We ran hybrid DFT (HSE06) on Cs1 Nb1 Se4 Sr1 [P2₁/m] and found that its calculated electronic band gap is 2.46 eV. When Al2 Au1 Hf2 Ni3 [P3m1] is calculated with DFT (r2SCAN), the real dielectric function ε_1(633 nm) is 8.5 and the imaginary part of the dielectric constant at a wavelength of 633 nm is 11. When Br6 Rb1 Sn1 Tm1 [P312] is calculated with r2SCAN+rVV10, the rubidium electric field gradient (V_zz) is -0.045 ×10²¹ V/m², the asymmetry parameter of the electric field gradient at Rb is 0.00, the size of the Rb NMR quadrupolar coupling C_Q is 0.146 MHz, the highest NQR transition frequency for Rb is 0.073 MHz, the tin electric field gradient (V_zz) is 0.70 ×10²¹ V/m² and the asymmetry parameter of the electric field gradient at Sn is 0.00. When Ge2 La1 Ni1 [Cmmm] is calculated with DFT (r2SCAN), the average Bader volume of La is 21.7 Å^3, the average Bader volume of Ni is 13.9 Å^3 and the average Bader volume of Ge is 21.1 Å^3. We ran r2SCAN+U on F6 K1 Pu1 Rb2 [P2₁/c] and found that its Pu atomic magnetic moment μ(Pu) is 4.37 μ_B. When Be1 Eu1 O5 Sm2 [P2₁/c] is calculated with DFT (r2SCAN), the local magnetic moment on Eu excluding the Sm 4f moments is 6.72 μ_B. When Hf(H2PO4)(PO4)·2H2O [P21] is calculated with r2SCAN+rVV10, the n(Hf 5d) per atom summed over filled states is 1.7, the centroid of the occupied Hf 5d PDOS (E_VBM = 0) is -3.89 eV, the n(H 1s) per atom summed over filled states is 0.4, the centroid of the occupied H 1s PDOS (E_VBM = 0) is -6.63 eV, the n(P 3p) per atom summed over filled states is 1.0 and the centroid of the occupied P 3p PDOS (E_VBM = 0) is -5.21 eV. We ran DFT (r2SCAN) on Co1 Pu1 Sn1 [P-62m] and found that its NN Co–Sn separation is 2.66 Å and its NN Pu–Co separation is 2.94 Å.